Simulation summary

compound & symmetry & case & method & remark & result & experiment \\
\hline
SnSr₂ & - & slab cut parallel to the (001) plane, approximately 10 Å thick, with Ba on the outermost Sr sites & DFT-PBEsol & - & calculated minimum vertical band gap 0.310 eV & - \\
MnKCl₃(101) surface & P4/mbm, no. 127 & thickness t = 8.1 Å & hybrid DFT (HSE06) & not the ground state & mean distance to the closest neighbouring atom 2.508 angstrom; slab thickness between the outermost nuclei 7.888 angstrom; smallest interatomic separation 2.306 angstrom & - \\
Rb₂HOBr(010) surface & P2₁/m, no. 11 & thickness t = 8.8 Å & DFT-PBEsol & - & calculated energy gap 3.11 eV & - \\
NbZr₅C₅(100) surface & C2/m, no. 12 & thickness t = 14.7 Å & vdW-DF3-opt2 & - & workfunction 3.70 eV & - \\
ZrAuInTe₃(010) surface & P2₁/m, no. 11 & thickness t = 6.1 Å & SevenNet-l3i5 (machine-learned potential) & - & surface energy 0.21 J/m^2 & - \\
In₅Sr(112̄0) surface & P6/mmm, no. 191 & thickness t = 10.3 Å & hybrid DFT (HSE06) & doubtful & density of states within about 0.2 eV of the Fermi energy 0.396 states/eV per atom & - \\
PdTa₃ & Pm3̄n, no. 223 & - & vdW-DF-cx & doubtful: the average over energy may be far from the value at the Fermi level itself, and can even change the other way & density of states within about 0.4 eV of the Fermi energy 0.990 states/eV per atom & - \\
Al₂Y₆C & Fm3̄m, no. 225 & - & DFT (r2SCAN) & - & cell parameter a 9.705 angstrom; ρ 4.356 g/cm3; mean distance to the closest neighbouring atom 2.618 angstrom; smallest interatomic separation 2.385 angstrom & - \\
Pd₉Cr₂Sb & P4/mmm, no. 123 & - & AM05 & - & density of states within about 0.4 eV of the Fermi energy 1.021 states/eV per atom; spin polarisation near the Fermi level 48.50 %; largest atomic spin magnetic moment 2.964 μB & - \\
In₃Au₆Sb₂ & P2₁/c, no. 14 & - & OFR2 & doubtful: it includes the strain energy of another functional's geometry & heat of formation -0.09 eV per atom & - \\
AgGaO2 & Pna21 & (010) surface, 10.6 Å film & hybrid DFT (HSE06) & - & calculated energy gap 1.93 eV & bulk AgGaO2 (β, cristobalite structure, Pna21): band gap = 2.18 eV \\
Sn₆GaBa₂ & Fm3̄m, no. 225 & - & PET-OMAD-S (machine-learned potential) & - & volume 29.8 Å³ per atom & - \\